crystal; functional; remark; result
Fd-3m HfW2(110) on C2/c Pd5B2(100); r2SCAN+rVV10; -; "work of separation 4.84 J/m²; shortest distance across 2.22 Å; contact potential -1.16 eV"
magnesium oxide (100) [Fm-3m] on lanthanum oxyfluoride (100) [P4/nmm], lattice match 2; r2SCAN+rVV10; -; "work of separation 0.820 J/m²; shortest distance across 2.13 Å; interface dipole 0.923 eV"
carbon (0001) [P6_3/mmc] on potassium selenide (111) [Fm-3m]; r2SCAN+rVV10; this method failed a lab check: work of separation; work of separation 0.231 J/m²
P63/mmc MoTe2(0001) on P3121 Te(10-10); r2SCAN+rVV10; -; "work of separation 0.294 J/m²; shortest distance across 3.55 Å; interface dipole -0.0710 eV"
iron (110) on top of hafnium germanate (001) (scheelite type); r2SCAN+rVV10; this method failed a lab check: a work of adhesion's change between two substrates; "work of separation 2.05 J/m²; work of adhesion (at most twice the metal's surface energy) 2.05 J/m²; contact angle 106 degrees"
Im-3m Na(100) on Fm-3m CdO(100); r2SCAN+rVV10; this method failed a lab check: work of separation; work of separation 0.923 J/m²
yttrium oxyfluoride (0001) [R-3m] on ceria (111) [Fm-3m]; r2SCAN+rVV10; -; "work of separation 1.53 J/m²; shortest distance across 2.38 Å; interface dipole 0.488 eV"
platinum diselenide (0001) [P-3m1] on silicon nitride (0001) [P6_3/m]; r2SCAN+rVV10; this method failed a lab check: work of separation; work of separation 0.651 J/m²
beryllium oxide (10-10) [P6_3mc] on calcium dialuminate (100) [C2/c]; r2SCAN+rVV10; -; "work of separation 1.12 J/m²; shortest distance across 1.60 Å; interface dipole 1.61 eV"
lead chlorofluoride (001) [P4/nmm] on yttrium phosphate (110) [I4_1/amd]; r2SCAN+rVV10; -; "work of separation 0.441 J/m²; shortest distance across 2.65 Å; interface dipole -0.111 eV"
lanthanum chromite (100) [Pnma] on lanthanum gallate (100) [Pnma]; r2SCAN+rVV10; -; "work of separation 3.42 J/m²; shortest distance across 1.97 Å; interface dipole -0.284 eV"
lanthanum hexaboride (111) [Pm-3m] on sodium (111) [Im-3m]; r2SCAN+rVV10; -; "work of separation 0.989 J/m²; shortest distance across 2.66 Å; contact potential 1.17 eV"
dicobalt silicide (100) [Pnma] on boron (01-12) [R-3m]; r2SCAN+rVV10; this method failed a lab check: work of separation; work of separation 5.36 J/m²
scandium trialuminide (111) [Pm-3m] on cobalt disilicide (111) [Fm-3m]; r2SCAN+rVV10; -; "work of separation 2.68 J/m²; shortest distance across 2.47 Å; contact potential -0.840 eV"
cadmium selenide (10-10) [P6_3mc] on barium tungstate (101) [I4_1/a]; r2SCAN+rVV10; -; "work of separation 0.475 J/m²; shortest distance across 2.27 Å; interface dipole 1.77 eV"
scandium diboride (10-11) [P6/mmm] on hafnium oxide (11-1) [P2_1/c]; r2SCAN+rVV10; this method failed a lab check: work of separation; work of separation 1.58 J/m²
potassium chloride (100) [Fm-3m] on tetraindium triselenide (010) [Pnnm]; r2SCAN+rVV10; -; "work of separation 0.136 J/m²; shortest distance across 3.02 Å; interface dipole -0.585 eV"
magnesium germanium phosphide (110) [I-42d] on CdZnTe2 (100) [P-4m2] [zincblende (110)]; r2SCAN+rVV10; -; "work of separation 0.655 J/m²; shortest distance across 2.48 Å; interface dipole 0.121 eV"
magnesium sulfide (100) [Fm-3m] on thallium monoselenide (110) [I4/mcm]; r2SCAN+rVV10; -; "work of separation 0.241 J/m²; shortest distance across 3.22 Å; interface dipole 0.0875 eV"
copper diselenide (010) [Pnnm] on tungsten trioxide (001) [P4/nmm]; r2SCAN+rVV10; this method failed a lab check: work of separation; work of separation 0.271 J/m²
zinc (0001) [P6_3/mmc] on NdPdBi (110) [F-43m]; r2SCAN+rVV10; this method failed a lab check: work of separation; work of separation 1.41 J/m²
P63mc AlN(11-20) on P42/mbc SeO2(100); r2SCAN+rVV10; -; "work of separation 1.04 J/m²; shortest distance across 1.81 Å; interface dipole -0.550 eV"
bismuth oxybromide (001) [P4/nmm] on zirconia (001) [P4_2/nmc]; r2SCAN+rVV10; -; "work of separation 0.218 J/m²; shortest distance across 3.05 Å; interface dipole -0.0698 eV"
double-layer Sb; r2SCAN+rVV10; -; "work of separation 0.349 J/m²; shear stiffness 79.0 GPa/nm; gap between the layers' outermost nuclei 2.43 Å"